Simulation summary

With PBEsol, we obtain for an ultrathin sheet of CrBiS4 a mean distance to the nearest neighbour of 2.398 Å, a height between the outermost atoms of 2.945 Å, a lattice constant a of 3.523 Å, a lattice constant b of 6.361 Å and a mean distance from the Bi site to its 4 nearest neighbours of 2.665 Å.
With HSE06, we obtain for orthorhombic Pb2Hg6Se4Te3S (space group Fmm2) (at the lattice parameters of Pb2Cd6Se4Te3S) a mean distance to the nearest neighbour of 2.720 Å and a mean distance from the Hg site to its 4 nearest neighbours of 2.738 Å.
With PBEsol, we obtain for Ti4CoCu8Al3 (space group P4/mmm) (+1.6% biaxial strain in the (001) plane, other dimensions held) a mean distance to the nearest neighbour of 2.566 Å, a shortest distance from Ti to its first shell of neighbours of 2.635 Å and a longest distance from Ti to its first shell of neighbours of 3.249 Å.
Calculations on tetragonal Mg3LiCu2 (space group P4/mmm) (at the lattice parameters of Mg3LiAg2) with r2SCAN yield a mean distance to the nearest neighbour of 2.845 Å and a mean distance from the Cu site to its 14 nearest neighbours of 3.019 Å.
Calculations on rhombohedral C4Cl3CoO4Pb (space group R3) (at the lattice parameters of C4Cl3CoO4Ge) with HSE06+D3 yield a mean distance to the nearest neighbour of 1.584 Å and a mean distance from the Pb site to its 4 nearest neighbours of 2.464 Å.
Calculations on ScInPbCl6 (space group P312) (on the lattice of ScInPbBr6) with PBEsol yield a mean distance to the nearest neighbour of 2.655 Å and a mean distance from the Cl site to its 3 nearest neighbours of 2.933 Å.
With r2SCAN+D3(BJ), we obtain for ZrSn3Se8 (space group Cm) (on the lattice of ZrSn3S8) a mean distance to the nearest neighbour of 2.651 Å and a mean distance from the Se site to its 3 nearest neighbours of 2.662 Å.
Calculations on La2Pt8NiPd (space group P6/mmm) (+2% biaxial strain in the (10-10) plane, other dimensions held) with r2SCAN yield a mean distance to the nearest neighbour of 2.738 Å, a shortest distance from Pd to its first shell of neighbours of 2.755 Å and a longest distance from Pd to its first shell of neighbours of 2.770 Å.
With PBEsol, we obtain for FeCoPtMn5 (space group Pmm2) (on the lattice of FeCoPtNi5) (remark: doubtful) a mean distance to the nearest neighbour of 2.444 Å and a mean distance from the Mn site to its 12 nearest neighbours of 2.511 Å.
With r2SCAN+D3(BJ), we obtain for triclinic C6H6N2O2Te (space group P-1) ((001) in-plane biaxial strain of +2%, no out-of-plane cell relaxation) a mean distance to the nearest neighbour of 1.184 Å, a shortest distance from O to its first shell of neighbours of 0.990 Å and a longest distance from O to its first shell of neighbours of 1.249 Å.
With r2SCAN, we obtain for trigonal Zr4Mo2C3 (space group P3m1) (at the lattice parameters of Ta4Mo2C3) a mean distance to the nearest neighbour of 2.158 Å and a mean distance from the Zr site to its 3 nearest neighbours of 2.215 Å.
With HSE06, we obtain for monoclinic Rb2AgTlF6 (space group C2/m) (+2% strain along [100], no Poisson relaxation) a mean distance to the nearest neighbour of 2.339 Å, a shortest distance from F to its first shell of neighbours of 2.173 Å and a longest distance from F to its first shell of neighbours of 2.509 Å.